HfNi2Si2 (space group I4/mmm, #139) by MS0 -> electronic DOS in a window of about ±0.4 eV centered on the Fermi energy 0.551 states/eV per atom